Calculated properties

We ran DFT (PBEsol) on cubic perovskite strontium titanium trioxide (uniaxial strain ε = -1% along [110]) and found that its E_strain is 1.143 meV/atom and its uniaxial stress (tension positive) is -2.924 GPa.